Compound & System & Theory & Remark & Infrared band strength per cell for out-of-plane polarisation [km/mol] \\
\hline
clean 2×1-reconstructed Si(001) surface & band of the symmetric C-H stretch of CH3 bonded to Si (one mode per cell) at the reacting site after the step SiH3CH3(g) → SiH2CH3* + H* (at neighbouring atoms of two dimers in one row (bare Ge and bare Ge)), 2.4 nm² cell & rev-vdW-DF2 & not checked against measurements; the product may have lower forms & 0.1 \\